Calculated properties

trigonal Zr2Ti3NbN6 in P3m1, neutral niobium on the titanium site (site 3 of 3), 48-atom simulation cell | r²SCAN (remark: doubtful: the cells may differ in a second way, such as a distortion that only some of them made, so their differences needn't come from the stated change) | density of states within about 0.4 eV of the Fermi energy: 0.375 states/eV per atom
MnPd6Al in P4/mmm | PBEsol | density of states within about 0.4 eV of the Fermi energy: 0.806 states/eV per atom | spin polarization around the Fermi energy: 9.70 % | largest local spin magnetic moment μ_spin: 3.795 μ_B
orthorhombic SnGeTe3 in Ima2, copper-on-tin substitution, 1-in-6 replacement | r²SCAN | density of states within about 0.4 eV of the Fermi energy: 0.215 states/eV per atom
Mg5Zn4Al4 in P-1 | r²SCAN | density of states within about 0.4 eV of the Fermi energy: 0.370 states/eV per atom